Simulation summary

Crystal  Case  Functional  Remark  Result
c-Si  substitutional W atom, total magnetic moment 2 μB for q = 0 and 1 μB for q = -1  HISS  such values missed their lab check  vertical excitation energy from the defect level to the CBM, initial charge state -1 0.06 eV; vertical transition energy for radiative hole capture, initial charge state -1 1.36 eV
adsorbed PF₃ on Ru(0001) with preadsorbed O at 7.5 atoms/nm²  slab cell with a surface area of 1.59 nm²  rev-vdW-DF2  this method missed its lab check on clean surfaces  energy of adsorption (negative = exothermic) -1.62 eV
3C-SiC (F-43m) with Sb on 1.56% of the C sites (7.6×10²⁰ cm⁻³)  periodic array of neutral dopants, at the undoped r2SCAN lattice, no spin-orbit coupling  TASK on r2SCAN geometries  the same calculation in HSE06 missed its lab check  m*e,opt of the undoped host in the RBA at matched carrier density 0.322 m₀; unscreened plasma energy of the undoped host in the rigid-band approximation at the same electron concentration 1.80 eV
Al(C2H5)(EtCp) adsorbed on Al/Co-terminated CoAl(110)  -  rev-vdW-DF2  the program warned about an electronic state  net adsorbate charge (Bader partitioning of the electron density) -0.31 e; work-function difference between the surface with and without the adsorbate, one adsorbate per 1.6 nm² -0.66 eV; highest-frequency harmonic mode of the adsorbate 3039 cm⁻¹
ZB GaAs  Ir-for-Ga substitution  G0W0 from r2SCAN + r2SCAN relaxation energies  spin-orbit coupling matters here, and is left out; less sure for a partly filled d or f shell; not converged with the cell's size; not checked against measurements  (1+/0) donor level above the valence band 0.65 eV; acceptor ionization energy (0/1−) 1.06 eV
low quartz (SiO₂)  defect pair of a N-for-O substitution and an As-for-Si substitution, ground-state configuration in each charge state  hybrid DFT (HSE06)  the supercell may bias an open shell's anisotropy; not checked against measurements  defect level E(+1/0) − Ev, hydrostatic strain with ΔV/V₀ = -1.5% 1.584 eV; defect level E(+1/0) − Ev, hydrostatic strain with ΔV/V₀ = +1.5% 1.556 eV; (+1/0) charge transition level above the VBM at -2% biaxial strain in the (001) plane 1.611 eV; (+1/0) charge transition level above the VBM at +2% biaxial strain in the (001) plane 1.519 eV; defect level E(+1/0) − Ev in the most stable orientation, uniaxially stressed along [100] to -1% strain 1.585 eV; defect level E(+1/0) − Ev in the most stable orientation, uniaxially stressed along [100] to +1% strain 1.554 eV
interstitial C in a stack of monoclinic HfO2(010) between TiN(001) electrodes  2.1 Å from the electrode's outer plane at interface 1, 9.4×10¹³ per cm²  DFT (PBEsol)  one site in one model; the defect moves or rebonds away from this site; includes another atom's leaving its site; includes a wider rearrangement of the stack; not checked against measurements  formation energy at the electrode's Fermi level (against graphite) -0.09 eV
[WO₃(C₂H₄NO₂)(OH)]2− in water  distorted octahedral, singlet, ligand bound by 1 amine N and 1 carboxyl O; ligand, in any protonation state: glycinate  B3LYP-D4/C-PCM with no outer waters  -  highest harmonic vibrational frequency 3823 cm⁻¹